formula & case & theory & remark & result \\
\hline
Si_2O≡Si dangling bond near the Si(001)/Al$_2$O$_3$ interface & 0.6 Å into the Si from interface 1, the upper (001) face of Si against Al2O3, total charge 0, reaction: Si-H + NH3 → Si-NH2 + H2 & HISS & one path at one site in one model; the bonds that change differ from those named; not checked against measurements & E$_{rel}$ of the initial state (ref. charge-neutral passivated site alone and free NH$_3$) 0.32 eV; relative energy of the transition structure (zero: neutral passivated defect alone + gaseous NH$_3$) 1.50 eV \\
threefold-coordinated Si atom (O_3≡Si•) near the interface of SiO$_2$ on Si(001) (model 3) & 3.6 Å into the amorphous SiO2 from interface 2, total charge 0, reaction: Si-H + NH3 → Si-NH2 + H2 & RPBE & one path at one site in one model; the reactants have a lower arrangement; not checked against measurements & E$_{rel}$ of the initial state (ref. charge-neutral passivated site alone and free NH$_3$) 0.67 eV \\